Simulation summary

crystal  symmetry  case  theory  remark  result
Ag3 Cu1 Se2  R32  (112̄0) in-plane biaxial strain of -1.5%, no out-of-plane cell relaxation  DFT-r2SCAN  -  elastic strain energy 4.742 meV atom⁻¹; mean biaxial stress (tension positive) -2.502 GPa
Co1 Fe1 Ga1 V1  F4̄3m  +0.8% strain applied along the [001] axis  SevenNet-l3i5 (machine-learned potential)  -  elastic strain energy 0.099 meV atom⁻¹; stress along the uniaxial loading direction (positive for tension) 0.339 GPa
In1 Sc1 Te3  Cmc2₁  -1.5% strain applied along the [100] axis  rev-vdW-DF2  -  elastic strain energy 1.200 meV atom⁻¹; stress along the uniaxial loading direction (positive for tension) -0.771 GPa
Cd2 Pb2 S5 Sn1  I4mm  (110) in-plane biaxial strain of +1%, no out-of-plane cell relaxation  PET-OMAD-S (machine-learned potential)  -  elastic strain energy 1.885 meV atom⁻¹; mean biaxial stress (tension positive) 1.268 GPa
ordered Sn₂PbS₀.₅Te₂.₅  P3m1  +3% strain applied along the [112̄0] axis  DFT-PBEsol  -  elastic strain energy 3.949 meV atom⁻¹; stress along the uniaxial loading direction (positive for tension) 1.444 GPa
ordered IrRh₂Al₁.₅Ga₁.₅  Pmmm  +1.6% strain applied along the [100] axis  DFT-r2SCAN  -  elastic strain energy 1.859 meV atom⁻¹; stress along the uniaxial loading direction (positive for tension) 2.269 GPa
sulfur  P2₁/c  +2% (010) biaxial strain  PET-OMAD-S+D3(BJ) (machine-learned potential)  doubtful: it relaxed to a cell whose proportions differ from the given one's by over 8%  elastic strain energy 1.339 meV atom⁻¹; mean biaxial stress (tension positive) 0.481 GPa
copper(I) dicyanamide  Pnma  (001) in-plane biaxial strain of +2%, no out-of-plane cell relaxation  DFT-PBEsol  -  elastic strain energy -0.121 meV atom⁻¹; mean biaxial stress (tension positive) 0.248 GPa
D019 WCo₃  P6₃/mmc  -1.2% (0001) biaxial strain  DFT-r2SCAN  doubtful  elastic strain energy 6.685 meV atom⁻¹; mean biaxial stress (tension positive) -8.201 GPa
Fe5 Si1  P6̄2m  -0.5% (0001) biaxial strain  DFT-r2SCAN  doubtful  elastic strain energy 0.563 meV atom⁻¹; mean biaxial stress (tension positive) -1.939 GPa
Au1 In1  Pnma  uniaxially strained by +3.6% along [100], zero transverse strain  r²SCAN+SOC  doubtful  elastic strain energy 8.965 meV atom⁻¹
C7 Si4 Ti3  R3m  +0.8% (0001) biaxial strain  SevenNet-l3i5+D3(BJ) (machine-learned potential)  -  elastic strain energy 1.519 meV atom⁻¹; mean biaxial stress (tension positive) 2.671 GPa
As1 Bi1 K6  P6̄m2  -0.5% (101̄0) biaxial strain  SevenNet-l3i5 (machine-learned potential)  -  elastic strain energy 0.113 meV atom⁻¹; mean biaxial stress (tension positive) -0.084 GPa
HfTi4N5  Immm  +0.5% uniaxial strain along [010]  PET-OMat-S (machine-learned potential)  -  elastic strain energy 0.335 meV atom⁻¹; stress along the uniaxial loading direction (positive for tension) 2.164 GPa
Cl5 Hf2 O1  I4/mmm  -2% (001) biaxial strain  PET-OMat-S (machine-learned potential)  -  elastic strain energy 10.23 meV atom⁻¹; mean biaxial stress (tension positive) -3.157 GPa
ordered IrSnSe₀.₅S₀.₅  Pc  (010) in-plane biaxial strain of +2.4%, no out-of-plane cell relaxation  DFT-r2SCAN  -  elastic strain energy 21.27 meV atom⁻¹; mean biaxial stress (tension positive) 6.814 GPa
Ag6 O8 S1 Sn1  I4₁/amd  +2% (110) biaxial strain  DFT-PBEsol  -  elastic strain energy 2.548 meV atom⁻¹; mean biaxial stress (tension positive) 1.567 GPa
Au5 W1  P6̄2m  +1.2% (0001) biaxial strain  PET-OMAD-S (machine-learned potential)  -  elastic strain energy 4.281 meV atom⁻¹; mean biaxial stress (tension positive) 3.603 GPa
Hf2 S4 Se2 Ti1  Cm  (001) in-plane biaxial strain of +1%, no out-of-plane cell relaxation  r²SCAN+D3(BJ)  -  elastic strain energy 2.096 meV atom⁻¹; mean biaxial stress (tension positive) 1.660 GPa
Al7 Ti3  C2/m  (001) in-plane biaxial strain of -3.6%, no out-of-plane cell relaxation  PET-OMAD-S (machine-learned potential)  -  elastic strain energy 34.73 meV atom⁻¹; mean biaxial stress (tension positive) -10.97 GPa
Au1 Ni2 Pt2 Sc1  Imm2  +2.4% (001) biaxial strain  r²SCAN+rVV10  doubtful  elastic strain energy 14.30 meV atom⁻¹
Cd1 Cu2 Si1 Te4  Ama2  sheared by +6.75% between the [100] and [010] axes  DFT-PBEsol  -  elastic strain energy 5.765 meV atom⁻¹; tangential stress 0.994 GPa
t-hafnium oxide  -  +0.8% strain applied along the [110] axis  DFT-r2SCAN  -  elastic strain energy 0.939 meV atom⁻¹; stress along the uniaxial loading direction (positive for tension) 3.766 GPa
Co3 Fe1 Zn4  P4/mmm  -3% (001) biaxial strain  SevenNet-0 (machine-learned potential)  -  elastic strain energy 15.75 meV atom⁻¹; mean biaxial stress (tension positive) -7.708 GPa
NbAs  I41md  +3.38% shear strain between [001] and [110]  DFT-PBEsol  -  elastic strain energy 4.780 meV atom⁻¹; tangential stress 2.917 GPa
ordered Mg₀.₂₅Cd₀.₂₅Hg₀.₅Se  I4̄2m  +3% (110) biaxial strain  SevenNet-0 (machine-learned potential)  -  elastic strain energy 10.54 meV atom⁻¹; mean biaxial stress (tension positive) 1.912 GPa
Ga2Al2NP3  P3m1  -1.5% uniaxial strain along [0001]  GFN1-xTB (tight binding)  -  elastic strain energy 1.724 meV atom⁻¹; stress along the uniaxial loading direction (positive for tension) -1.855 GPa
Hg3 S1 Se2  P3m1  +2% strain applied along the [0001] axis  MACE-MPA-0 (machine-learned potential)  -  elastic strain energy 2.017 meV atom⁻¹; stress along the uniaxial loading direction (positive for tension) 1.108 GPa
Ge1 Hf2  I4/mcm  +3% strain applied along the [110] axis  DFT-r2SCAN  doubtful  elastic strain energy 11.29 meV atom⁻¹
C2 Si1 Zr1  P3m1  -0.75% (0001) biaxial strain  MACE-MPA-0 (machine-learned potential)  -  elastic strain energy 0.965 meV atom⁻¹; mean biaxial stress (tension positive) -1.532 GPa
manganese dioxide  Pnnm  +1% (001) biaxial strain  PET-OMat-S (machine-learned potential)  -  elastic strain energy 1.964 meV atom⁻¹; mean biaxial stress (tension positive) 3.162 GPa
Al2 C2 Cr3 Mo1  P3m1  +1% (101̄0) biaxial strain  PET-OMat-S (machine-learned potential)  -  elastic strain energy 2.566 meV atom⁻¹; mean biaxial stress (tension positive) 3.486 GPa